Simulation summary

Calculations on Sb4Se3SI4 (Pm) (-1% uniaxial strain along [100]) with PBE+D3(BJ) yield a first-shell Se bond distance (max.) of 2.799 Å and a mean transverse strain ε$_{trans}$ of 0.247 %.

With r²SCAN+D3(BJ), we obtain for monoclinic Mo$_{3}$WS$_{6}$Se$_{2}$ (Pm) (uniaxially strained by +1% along [010]) a first-shell Se bond distance (max.) of 2.531 Å and a mean transverse strain ε$_{trans}$ of -0.194 %.

Calculations on orthorhombic Cd$_{2}$MgSSe$_{2}$ (Imm2) (ε$_{biax}$ = -3.6% in the (001) plane) with PBE yield a first-shell Se bond distance (max.) of 2.648 Å and an out-of-plane strain normal to (001) of 4.858 %.

With PBEsol, we obtain for orthorhombic Zn$_{2}$HgSe$_{3}$ (Immm) (at 7.5 GPa) a first-shell Se bond distance (max.) of 2.771 Å and a relative volume variation of -7.694 %.

With PBEsol, we obtain for monoclinic HgCd$_{6}$PbSe$_{8}$ (Pm) (ε$_{biax}$ = +1.5% in the (001) plane) a first-shell Se bond distance (max.) of 2.906 Å and an out-of-plane strain normal to (001) of -1.594 %.

Calculations on monoclinic VTiNb$_{2}$Se$_{8}$ (C2/m) (ε$_{biax}$ = +1.5% in the (001) plane) with PBEsol yield a first-shell Se bond distance (max.) of 2.578 Å and an out-of-plane strain normal to (001) of -0.757 %.

With PBE, we obtain for orthorhombic Mn$_{2}$MgSe$_{3}$ (Cmcm) (ε$_{biax}$ = +1.5% in the (001) plane) a first-shell Se bond distance (max.) of 2.775 Å and an out-of-plane strain normal to (001) of -0.916 %.

With r2SCAN, we obtain for monoclinic Zn$_{3}$S$_{2}$Se (Cm) (uniaxially strained by -1.6% along [100]) a first-shell Se bond distance (max.) of 2.439 Å and a mean transverse strain ε$_{trans}$ of 0.494 %.

With PBE+D3(BJ), we obtain for monoclinic W$_{4}$Se$_{5}$Te$_{3}$ (Cm) (ε$_{biax}$ = +1.6% in the (100) plane) a first-shell Se bond distance (max.) of 2.564 Å and an out-of-plane strain normal to (100) of -0.651 %.

Calculations on monoclinic In$_{4}$Se$_{3}$S (Cm) (ε$_{biax}$ = -3% in the (100) plane) with PBE+D3(BJ) yield a first-shell Se bond distance (max.) of 2.638 Å and an out-of-plane strain normal to (100) of 2.234 %.

Calculations on monoclinic Pb$_{5}$Se$_{3}$Te$_{2}$ (C2/m) (ε$_{biax}$ = +0.5% in the (001) plane) with PBEsol yield a first-shell Se bond distance (max.) of 3.105 Å and an out-of-plane strain normal to (001) of -0.382 %.

With PBEsol, we obtain for Na2MgSe2 (Ibam) (+2.4% uniaxial strain along [001]) a first-shell Se bond distance (max.) of 3.391 Å and a mean transverse strain ε$_{trans}$ of -0.459 %.

Calculations on monoclinic PtHfSe$_{4}$ (P2/m) (ε$_{biax}$ = +2% in the (100) plane) with PBE+D3(BJ) yield a first-shell Se bond distance (max.) of 2.685 Å and an out-of-plane strain normal to (100) of -2.028 %.

With PBE, we obtain for monoclinic CrVSe$_{2}$ (C2/m) (ε$_{biax}$ = -1% in the (001) plane) a first-shell Se bond distance (max.) of 2.665 Å and an out-of-plane strain normal to (001) of 1.051 %.

With LDA, we obtain for CuInSSe (I212121) (-1.5% biaxial strain in the (001) plane) a first-shell Se bond distance (max.) of 2.568 Å and an out-of-plane strain normal to (001) of 2.017 %.

With PBEsol, we obtain for orthorhombic GaTlSeTe (Fmmm) (uniaxially strained by +1.6% along [100]) a first-shell Se bond distance (max.) of 2.461 Å and a mean transverse strain ε$_{trans}$ of -0.432 %.

With PBE+D3(BJ), we obtain for orthorhombic AlAuSe$_{2}$ (Pmn2$_{1}$) (uniaxially strained by +2.4% along [100]) a first-shell Se bond distance (max.) of 2.609 Å and a mean transverse strain ε$_{trans}$ of -1.286 %.

With PBEsol, we obtain for Pb4SSe2Te (Cm) (-1.5% biaxial strain in the (100) plane) a first-shell Se bond distance (max.) of 3.085 Å and an out-of-plane strain normal to (100) of 1.663 %.

Calculations on orthorhombic Cd2Hg2SeSTe2 (#25) with PBEsol yield a first-shell Se bond distance (max.) of 2.700 Å.

Calculations on monoclinic Ag$_{3}$KSe$_{2}$ (C2/m) (ε$_{biax}$ = +1.6% in the (010) plane) with PBEsol yield a first-shell Se bond distance (max.) of 2.730 Å and an out-of-plane strain normal to (010) of -1.091 %.

Calculations on monoclinic BiTl$_{2}$SbSe$_{4}$ (C2/m) (ε$_{biax}$ = +1% in the (010) plane) with PBEsol yield a first-shell Se bond distance (max.) of 3.232 Å and an out-of-plane strain normal to (010) of -0.682 %.

Calculations on orthorhombic ZnCd$_{3}$Te$_{2}$Se$_{2}$ (Cmm2) (ε$_{biax}$ = +0.5% in the (010) plane) with PBE yield a first-shell Se bond distance (max.) of 2.733 Å and an out-of-plane strain normal to (010) of -0.413 %.

Calculations on monoclinic Sn$_{2}$Hf$_{2}$S$_{7}$Se (Cm) (ε$_{biax}$ = +1% in the (001) plane) with PBEsol yield a first-shell Se bond distance (max.) of 2.715 Å and an out-of-plane strain normal to (001) of -0.432 %.

Calculations on orthorhombic Sn$_{2}$SSe (Pmn2$_{1}$) with rVV10 yield a first-shell Se bond distance (max.) of 2.827 Å.

With r²SCAN+D3(BJ), we obtain for monoclinic Mo$_{4}$S$_{7}$Se (Cm) (ε$_{biax}$ = +0.8% in the (100) plane) a first-shell Se bond distance (max.) of 2.526 Å and an out-of-plane strain normal to (100) of -0.299 %.

With r2SCAN, we obtain for orthorhombic NbCu$_{3}$Se$_{2}$S$_{2}$ (Cmm2) (ε$_{biax}$ = -1% in the (001) plane) a first-shell Se bond distance (max.) of 2.471 Å and an out-of-plane strain normal to (001) of 0.346 %.

Calculations on GaAlSe3 (C2/m) (at 1 GPa) with PBE yield a first-shell Se bond distance (max.) of 2.633 Å and a relative volume variation of -1.701 %.

Calculations on orthorhombic Pb$_{2}$ZrBaSe$_{7}$ (Imma) with PBEsol yield a first-shell Se bond distance (max.) of 3.170 Å.

With PBE+D3(BJ), we obtain for W3MoSe8 (Imm2) (-0.5% biaxial strain in the (001) plane) a first-shell Se bond distance (max.) of 2.537 Å and an out-of-plane strain normal to (001) of 0.131 %.

Calculations on monoclinic SnZrS$_{2}$Se$_{2}$ (Cm) (ε$_{biax}$ = -1.2% in the (100) plane) with r²SCAN+D3(BJ) yield a first-shell Se bond distance (max.) of 2.751 Å and an out-of-plane strain normal to (100) of 0.845 %.

Calculations on orthorhombic W$_{2}$Se$_{3}$Te (Imm2) (ε$_{biax}$ = -1.5% in the (010) plane) with PBE+D3(BJ) yield a first-shell Se bond distance (max.) of 2.539 Å and an out-of-plane strain normal to (010) of 0.659 %.

Calculations on orthorhombic BiP$_{3}$Se$_{2}$Te$_{4}$ (Imm2) (at 2 GPa) with r2SCAN yield a first-shell Se bond distance (max.) of 3.134 Å and a relative volume variation of -4.918 %.